Simulation summary

| compound | symmetry | system | method | remark | result |
|---|---|---|---|---|---|
| LiTaO3 | R3c, No. 161 | LiNbO3-type, (01-12)[0-111] shear, other stress components relaxed | PBEsol | the same calculation in r2SCAN missed its lab check | theoretical shear strength at the first true-stress peak 13.3 GPa |
| GaN | P63mc, No. 186 | ordered alloy formed by replacing 1 out of every 2 Ga atoms with Al, B4 (wurtzite) lattice, electrically neutral P3m1 cell of GaAlN2, layered ordering with all-Al (0001) planes, [-12-10] shear deformation on (10-10), all other stresses held at zero | RPBE | not checked against measurements; earlier instabilities weren't tested | theoretical shear strength at the first true-stress peak 18.7 GPa; engineering shear strain γm corresponding to the stress maximum 26.3 %; solute-induced relative change in the ideal shear strength (ISS) of the host 0.6 % |